First-principles data

Q: What does B3LYP give for sodium lanthanum titanate in P4/mmm, #123 (pressurized to 2.5 GPa)?
A: The calculated energy gap is 3.8 eV.

Q: What does PET-OMat-S (machine-learned potential) give for TaNbNiAl in F-43m, #216 (using the TaMoNiAl cell parameters)?
A: The bulk modulus B is 188 GPa.

Task: estimate the SCAN result for C2N4O4Te3 in C2/c.
Answer: calculated smallest direct gap 0.845 eV

Task: estimate the DFT-PBEsol result for B19 TiPd (+0.5% uniaxial deformation along [001]).
Answer: near-Fermi-level density of states (DOS, window half-width ≈ 0.2 eV) 1.163 states/eV per atom, ⟨v_F⟩ 2.979 10⁵ m/s, elastic strain energy 0.154 meV per atom and stress along the uniaxial loading direction (positive for tension) 0.921 GPa

Q: What does DFT-PBEsol give for SrPb5Te6 in C2/m?
A: The conduction-band effective mass is 0.14 m0.

Q: What does DFT-HSE06 give for Li2MnZrSe4 in P2/m, #10 (alternating spin-up and spin-down (100) planes)?
A: The calculated energy gap is 0.8 eV.

Task: estimate the optB88-vdW result for Hf3S4Te2 in C2/m, #12.
Answer: formation energy per atom -1.5 eV/atom

Q: What does DFT-r2SCAN give for Pd2CoNiGe2 in P-4m2, #115?
A: The formation energy per atom is -0.4 eV/atom.